According to LAK, half-Heusler ZnLiP has a net spin moment of 0.00 Bohr magnetons per atom.